Ca1 Cs6 Te4 (P63mc) | HSE | calculated smallest direct gap 2.75 eV
Mo2 Ru1 Te4 (P1) | HSE | calculated smallest direct gap 0.70 eV | calculated energy gap including spin-orbit interaction 0.36 eV
gamma-magnesium orthogermanate | HSE | calculated smallest direct gap 5.19 eV | calculated energy gap including spin-orbit interaction 5.18 eV [lab value: Mg2GeO4 (spinel, Fd-3m): optical gap = 5.1 eV (film, spectroscopic ellipsometry)]
Be3 O4 Sr1 (P-62c) | HSE | calculated smallest direct gap 5.75 eV
CdAs2 (cadmium diarsenide) (I4122) | HSE | calculated smallest direct gap 1.50 eV
Ca3Al2O6 (tricalcium aluminate) (P21) | r²SCAN | calculated smallest direct gap 4.87 eV
AgPd2Se3 (P-3m1) | HSE | calculated smallest direct gap 0.30 eV | calculated energy gap including spin-orbit interaction 0.16 eV
Cu1 S2 Tm1 (Pnma) | HSE (remark: 4f levels left out) | calculated smallest direct gap 2.74 eV
Er1 H1 O1 Se1 (P21/m) | HSE (remark: 4f levels left out) | calculated smallest direct gap 3.77 eV
Sr5Sb2O2 (Ima2) | HSE | calculated smallest direct gap 2.04 eV | calculated energy gap including spin-orbit interaction 1.80 eV
Na2 Pd1 S2 (Cmc21) | HSE06+D3 | calculated smallest direct gap 2.68 eV | calculated energy gap including spin-orbit interaction 2.08 eV | mass density 3.87 g/cm³ | decomposition energy (negative if stable) -33 meV atom⁻¹
Ga1 Si1 Te1 (P-3m1) | HSE | calculated smallest direct gap 2.00 eV | calculated energy gap including spin-orbit interaction 1.62 eV
AlSe (aluminum monoselenide) (R3m) | HSE | calculated smallest direct gap 3.32 eV | calculated energy gap including spin-orbit interaction 2.40 eV | mass density 3.14 g/cm³ | decomposition energy (negative if stable) -11 meV atom⁻¹
Li3Nd3Te2O12 (Ia-3d) | HSE (remark: 4f levels left out) | calculated smallest direct gap 5.25 eV
BaFe2O4 (barium monoferrite) (Cmc21) | HSE | calculated smallest direct gap 4.69 eV | mass density 4.76 g/cm³ | decomposition energy (negative if stable) -46 meV atom⁻¹ [lab value: density = 4.806 g/cm³ (orthorhombic, X-ray density, XRD Rietveld refinement)]
Ag8 F28 Sc4 V1 Zn3 (P-1) | r²SCANh | calculated smallest direct gap 0.46 eV | mass density 4.95 g/cm³ | decomposition energy (negative if stable) 51 meV atom⁻¹